At the RPBE//rev-vdW-DF2 level, CCH$_{2}$CH$_{2}$C* + O* -> CCH$_{2}$CHC* + OH* on Ru (0001) (remark: not checked against measurements) shows a reaction energy (each species adsorbed separately) of 0.64 eV.

According to r²SCAN+rVV10, the reaction O-H* + O-Sn(NMe2)3* → (O)2Sn(NMe2)2* + HNMe2 (later ligand exchange; following O-H* + Sn(NMe2)4 → O-Sn(NMe2)3* + HNMe2; the grafted Sn is bonded to two O of the surface) on amorphous InGaZnO$_{4}$ with 6.9 OH/nm² (1.16 nm² slab cell) (remark: not checked against measurements; one patch of a glass that a learned potential made) has a reaction energy (to the separated products, at the best site found) of 1.57 eV.

At the rev-vdW-DF2//r²SCAN+rVV10 level, the reaction OH* + BuPO3H2 → O2P(OH)Bu* + H2O (BuPO3H2 = butylphosphonic acid) on amorphous WO$_{3}$ with 4.1 OH/nm² (model of the native oxide on W) (lateral cell area: 1.46 nm²) (remark: not checked against measurements; one patch of a glass that a learned potential made) shows a reaction energy (from the separated reactants to the separated products) of -1.09 eV.

At the RPBE//rev-vdW-DF2 level, NH$_{2}$* → NH* + H* on the Al-terminated RuAl(100) surface (remark: not checked against measurements) shows a reaction energy (each species adsorbed separately) of 0.77 eV.

According to optB88-vdW//r²SCAN+rVV10, the reaction O-[C3H9Si]* + MoCl5 → O-MoCl4* + [C3H9Si]Cl at a full inhibitor layer of (dimethylamino)trimethylsilane (bound by SiMe3(NMe2) + H* → SiC3H9* + C2H7N; 2.5 per nm²) on disordered RuO$_{2}$ layer on Ru(0001), with 3.8 OH per nm² (a model of ruthenium's native oxide) (lateral cell area: 1.57 nm²) (remark: not checked against measurements; its electronic state is in doubt; one patch of a glass that a learned potential made; other bonds change too) has a reaction energy (from the separated reactants to the adsorbed products) of -1.61 eV and a reaction energy (from the separated reactants to the separated products) of -1.19 eV.

According to optB88-vdW//rev-vdW-DF2, the elementary step cyclo[C(CH$_{2}$)CHCHCHCHCH]* + O* -> cyclo[C(CH)CHCHCHCHCH]* + OH* on the Mo(110) surface (remark: not checked against measurements) has a reaction energy (each species adsorbed separately) of 1.03 eV.

According to RPBE//rev-vdW-DF2, the elementary step C$_{2}$H$_{5}$* → CH$_{3}$* + CH$_{2}$* on NiAl(110) with mixed Al/Ni termination (remark: not checked against measurements) has a reaction energy (each species adsorbed separately) of 1.13 eV.

According to HSE06-D3(BJ)//r²SCAN+rVV10, the reaction GeH3* → GeH* + H2(g) (elimination from an adsorbed fragment; the group's H leaves with one of its own H atoms) at the two atoms of one dimer (Ge-GeH3 and Ge-H) on otherwise H-covered Si(001)-2×1 (2.36 nm² cell) (remark: not checked against measurements) has a reaction energy (to the separated products) of 1.37 eV, a reaction energy (to the adsorbed products, before desorption) of 1.34 eV and a desorption energy of the gaseous product of 0.03 eV.

At the RPBE//rev-vdW-DF2 level, the reaction CH3C(O)CHC(CH2)O* + O* → CH2C(O)CHC(CH2)O* + OH* on Rh(211) (remark: not checked against measurements) shows a reaction energy (each species adsorbed separately) of 0.04 eV.

According to optB88-vdW//rev-vdW-DF2, the reaction Ir(MeCp)(chd)* + O* → Ir(MeCp)* + cyclo[CH(O)CHCH2CH2CHCH]* on Ir(111) (chd: 1,3-cyclohexadiene) (remark: this method puts whole depositions too far uphill) has a reaction energy (each species adsorbed separately) of -2.48 eV.

According to optB88-vdW//r²SCAN+rVV10, the reaction [C4H9O3P]H* + HfCp(NMe2)3 → [C4H9O3P]Hf(C5H5)(NMe2)2* + HNMe2 (HfCp(NMe2)3 = (cyclopentadienyl)tris(dimethylamido)hafnium) at a full inhibitor layer of butylphosphonic acid (bound by BuPO3H2 → PC4H10O3* + ½ H2; 5.4 per nm²), less one molecule per cell, on Cu (111), bare (lateral cell area: 1.48 nm²) (remark: not checked against measurements; the reference layer relaxed to a lower form) has a reaction energy (from the separated reactants to the adsorbed products) of 0.91 eV.

At the r²SCAN on r²SCAN+rVV10 geometries level, the reaction Hf-N + HF → Hf-F + H-N of one molecule with one Hf-N bond in Hf$_{2}$Si$_{2}$O$_{5}$N$_{2}$ with an amorphous structure (for one representative 2.21 Å Hf–N bond, attacked Hf coordinated by 5 O and 1 N, leaving N by 1 Si and 3 Hf, at 99°, 104° and 120° to the breaking bond) (remark: the same calculation in r2SCAN+rVV10 missed its lab check on reaction energies; a learned potential made the glass; other bonds change too; the search is unsure in glasses with a metal; the molecule splits at another bond first; the attacked bond doesn't fully break) shows a reaction energy (from the free gas and the empty glass, negative if favourable) of -0.51 eV.